PBEsol gives a neutral N vacancy in theta-TaN [P-6m2] (36-atom cell, Ta-rich) a formation enthalpy of 2.50 eV.

PBE+D3(BJ) gives Bi_Se in VScSe₂Te₂ [#187] (1 in 8) a substitutional energy of 1.54 eV.

PBEsol predicts that V_Mg[0] in wurtzite MgTe (36-atom cell, Te-rich) has a formation enthalpy of 2.43 eV.

PBE predicts that WTaCN [#25] has an a of 2.871 Å, a length of lattice vector b of 2.955 Å and a length of lattice vector c of 5.099 Å.

PET-OMat-S (machine-learned potential) gives V_Zr[0] in a sheet of ordered Hf₀.₅Zr₀.₅Se₂ (24-atom cell, from the pure elements) (remark: doubtful: the cell's symmetry or starting geometry may have kept it from a lower structure) a formation enthalpy of 7.10 eV.

MACE-MPA-0 (machine-learned potential) gives Nᵢ[0] in ZrN [#194] (36-atom cell, Zr-rich) a formation enthalpy of 6.16 eV.

RPBE predicts that ordered AlP₀.₂₅As₀.₇₅ [#6] has a hole effective mass (harmonic mean over directions) of 0.309 mₑ.

r2SCAN gives V_Sc[0] (3-fold site) in Sc₂Sr₂CAs₂ [#187] (28-atom cell) (remark: doubtful: the cell, or its vacuum, may be too small for this result) an average DOS within approximately ±0.4 eV of the Fermi level of 0.400 states/eV per atom.

LDA predicts that ordered Sn₂SbBr₀.₂₅Cl₀.₇₅ [#166] has a ΔH_mix relative to Sn₂SbCl (R-3m) and Sn₂SbBr (R-3m) of 3.062 meV/atom.

PBE gives Au_Pt in Pt (1 in 27) an a of 3.973 Å, an average distance from the impurity site to the 12 nearest atoms of 2.818 Å and a ΔV/V (per-atom volumes) of 0.504 %.

PBE0 predicts that C [Fd-3m] has a theoretical band gap of 6.09 eV. In the lab, C (Fd-3m) shows a band gap of 5.4 eV (diamond, 0 K).

PBEsol gives GeSiO4 [Pc] an a of 5.044 Å, a length of lattice vector b of 7.073 Å, a length of lattice vector c of 5.156 Å, a mass density of 2.974 g/cm³, a mean NN distance of 1.665 Å and a ∠(a, c) of the conventional cell of 90.54 °.

PBE gives Ni₄Fe₃(001) [#12] (5.8 Å film) a magnetic moment of 1.57 μB per atom.

RPBE predicts that rock-salt HfN(001) [#225] (13.5 Å film) has an E_vac − EF of 2.08 eV. Experiment gives HfN (Fm-3m) a work function of 3.7 eV.

GFN1-xTB (tight binding) predicts that W₃NbSe₈ [#187] has an average DOS within approximately ±0.4 eV of the Fermi level of 0.330 states/eV per atom.

HSE06 gives CdCs₂F₄(001) [#139] (22.3 Å film) an electron affinity (EA) of 1.06 eV.